First-principles data

Crystal & Space group & Case & Method & Result \\
\hline
Y$_4$InN$_3$ & P6$_3$/mmc & spin-orbit: if heavy & r2SCAN & ω$_{log}$ (r2SCAN, with any SOC correction) 11.8 meV; clean-limit London penetration depth (r2SCAN, with any spin-orbit correction) 64 nm; intrinsic coherence length ξ$_0$ (r²SCAN, SOC-corrected where applicable) 3177 nm; superconducting gap variation across the Fermi surface (r2SCAN, SOC-corrected where applicable) 320 %; product λ⟨ω²⟩ of EPC constant and mean square phonon frequency in r2SCAN, with any SOC correction 222 meV² \\
Cs$_2$RbCa$_2$VMo$_2$O$_{12}$ & C2/c & - & r2SCAN & atomic volume 18 Å^3/atom \\
ZnGa2GeN4 & Pmn21 & temperature: 300, grain: 20 & r2SCAN & κ$_{ph}$ ∥ c (300 K, BTE, r2SCAN) 93.85 W m-1 K-1 \\
RbTeO$_3$ & I4mm & - & r2SCAN & bulk modulus K 57 GPa \\
Lu$_2$MoO$_6$ & P2/c & (11$\bar{1}$) slab & r²SCAN+U & specific surface energy 1.1 J m⁻² \\
YCu2O4 & I41/a & - & r²SCAN+U & rigidity modulus 72 GPa; elastic modulus (E) 191 GPa \\
Zr$_4$Mo$_4$GeSiC$_6$ & P$\bar{6}$m2 & - & r²SCAN with the coupling to phonons & γ (r2SCAN) 46.62 mJ/(mol K²) \\
ordered K$_{0.5}$Na$_{0.5}$AlTe$_2$ & P4/mcc & - & r2SCAN & calculated density 4.19 g/cm³; E$_{compound}$ − E$_{competing}$ phases 11 meV atom⁻¹; cohesive energy 3.17 eV atom⁻¹ \\
VOs$_3$B$_8$ & P6$_3$/mmc & - & r2SCAN & heat of formation -0.4 eV atom⁻¹ \\
Sc$_4$Te$_4$Se & C2/m & (201) slab & r²SCAN+rVV10 & specific surface energy 0.6 J m⁻² \\
HfNb$_3$C$_4$ & P$\bar{3}$m1 & (10$\bar{1}$2) slab & r2SCAN & specific surface energy 2.5 J m⁻² \\
CsTiBO$_4$ & F$\bar{4}$3m & - & r2SCAN & magnetic moment per atom 0.0 Bohr magnetons per atom \\
ordered Hf$_{0.5}$Zr$_{0.5}$O$_2$ & Cmmm & - & r2SCAN & calculated density 7.26 g/cm³; cohesive energy 7.62 eV atom⁻¹ \\
Ca5Sm2Rh & C2/m & - & PBEsol & rigidity modulus 11 GPa; elastic modulus (E) 29 GPa \\
AlGePN$_4$ & I2$_1$2$_1$2$_1$ & temperature: 300 & r2SCAN & κ$_{ph}$ ∥ c (300 K, BTE, r2SCAN) 75.58 W m-1 K-1 \\
DyMoO$_3$ & Pnma & - & r²SCAN+U & atomic volume 12 Å^3/atom \\
KNbS$_2$ & P6$_3$/mmc & - & G0W0 from r²SCAN, with spin-orbit coupling where it matters, averaged at 300 K, over all directions & average electron effective mass m$_e$* from G0W0 0.51 mₑ \\
Cu2ZnNiTe4 & I-42m & - & r²SCAN+rVV10 & heat of formation -0.1 eV atom⁻¹ \\
BaLa$_4$Ti$_4$O$_{15}$ & P$\bar{3}$c1 & - & r2SCAN & atomic volume 12 Å^3/atom \\
LiHgTaS$_4$ & I$\bar{4}$ & - & r²SCAN+rVV10 & calculated density 5.17 g/cm³; E$_{compound}$ − E$_{competing}$ phases 104 meV atom⁻¹; cohesive energy 4.14 eV atom⁻¹ \\
LaFe6Pd2TlSb24 & R-3 & - & r2SCAN & bulk modulus K 92 GPa \\
HfP$_2$O$_7$ & P$\bar{1}$ & - & r2SCAN & static dielectric constant ε$_0$ 8 \\
chalcopyrite ZnGeAs$_2$ & - & - & r²SCANh & magnetic moment per atom 0.0 Bohr magnetons per atom \\
Bi$_2$MnTiO$_6$ & P1 & - & r²SCAN+U & magnetic moment per atom 0.0 Bohr magnetons per atom \\
Ti2InN & R-3m & (10-17) surface & r2SCAN & work function Φ 3.6 eV \\
BaAu$_6$O$_4$ & Fm$\bar{3}$m & - & TASK & calculated TASK band gap indirectness (E$_{dir}$ − E$_g$) 0.01 eV \\
InGa$_2$P$_3$ & Imm2 & - & HSE06 & calculated bandgap 2.2 eV \\
Ag$_5$Ta$_3$F$_{20}$ & Cmm2 & - & HSE06 & magnetic moment per atom 0.0 Bohr magnetons per atom \\
HfZr$_2$O$_3$ & P$\bar{6}$2m & - & r2SCAN & calculated density 8.91 g/cm³; E$_{compound}$ − E$_{competing}$ phases 31 meV atom⁻¹; cohesive energy 7.24 eV atom⁻¹ \\
LiAgCdSnSe2S2 & C2 & - & r2SCAN & bulk modulus K 43 GPa \\
Tl$_4$ZrTi$_2$O$_8$ & C2/m & - & r²SCANh & magnetic moment per atom 0.0 Bohr magnetons per atom \\
Zn$_2$GaO$_2$N & Cmc2$_1$ & - & HSE06 & atomic volume 12 Å^3/atom \\